Simulation summary

According to LAK ΔSCF on r2SCAN geometries, a Ga atom (neighbours O at 1.84, 1.85 and 1.92 Å; H at 1.55 Å; nearest metal Ga at 2.99 Å; 1.55 Å from the defect) at an O vacancy holding one H (charge -1; as H on metal; the missing O was bonded to 1 In, 1 Ga and 1 Zn; nearest metals Ga at 1.7 Å, In at 2.2 Å, Zn at 2.4 Å, Zn at 3.1 Å and Zn at 3.2 Å) in amorphous InGaZnO_x (In/Ga/Zn molar ratio 1/1/2) (remark: not checked against measurements; a learned potential made the glass; it may ionize in a larger cell; metals trap two of the electrons, and in HSE06 such forms are almost never as stable as charge +1; without the cell's charged background, about 0.2 eV higher per unit of positive charge) has a core-level Ga 2p binding-energy shift (relative to its element's mean in the defect-free film) of -0.17 eV.
According to HSE06, free-standing TiS3 monolayer with an Ti adatom (remark: depends on the cell's size; the same atoms are lower as another defect; such values missed their lab check) has a transition level above valence band (+1/0) of 0.53 eV, a transition level below conduction band (+1/0) of 0.56 eV and a transition level relative to the vacuum level (+1/0) of -5.23 eV.
At the r2SCAN with a full core hole level, an O atom (neighbours Ga at 1.81 Å (which has 4 O), Zn at 1.92 Å (4 O), Zn at 1.94 Å (4 O)) in amorphous ternary oxide containing gallium and zinc in a mole ratio of 1 to 2 (melt-quench model no. 1, without defects, 1 eV smearing, energy calibration from the experimental ZnO peak position) (remark: such values missed their lab check; a learned potential made the glass) shows an onset of the O K-edge absorption (where the cross-section reaches 0.25 Mb) of 532.30 eV, a centroid of the O K-edge absorption (over 528 to 548 eV) of 538.94 eV, a peak energy of the O K-edge absorption (1st of 3 peaks) of 534.1 eV, a peak energy of the O K-edge absorption (2nd of 3 peaks) of 537.2 eV and a peak energy of the O K-edge absorption (3rd of 3 peaks) of 542.4 eV.
According to CCSD(T)//ωB97X-D3(BJ), dissociative electron capture by gaseous Ni(CO)3(NH3) to form the Ni(CO)3⁻ anion and neutral NH3 (remark: not checked against measurements; some of this molecule's thresholds have a large triples correction) has a thermochemical threshold energy at 0 K of -0.26 eV.